## Ni₃SeO₆ (#146)
PET-OMat-S (machine-learned potential) results
lowest optical phonon at the zone centre (negative if imaginary): 162.1 cm⁻¹

## InGaSe₂ (#160), under biaxial strain of +2% in the (0001) plane
PET-OMat-S+D3(BJ) (machine-learned potential) results
remark: without LO-TO splitting
highest zone-center phonon frequency: 252 cm⁻¹

## GaAlSb₂ (#156), uniaxial ε_[11̄00] = +1.5%, ε⊥ = 0
PET-OMat-S+D3(BJ) (machine-learned potential) results
lowest optical phonon at the zone centre (negative if imaginary): 42.12 cm⁻¹

## PbSnSe₃, nanosheet
GGA-PBE results
density of states within about 0.2 eV of the Fermi level: 0.331 states/eV per atom